DFT results

InGeTe₃, phosphorus incorporated on the tellurium sublattice (P(Te)) in a sheet, 16.7% P | PBEsol+D3(BJ) (remark: doubtful) | work function: 5.19 eV
Mn2Fe3Co (P3m1) | HISS | DOS within ~0.4 eV of EF: 0.178 states/eV per atom | spin polarization P close to the Fermi level: 1.54 % | highest spin magnetic moment among all atomic sites: 3.655 Bohr magnetons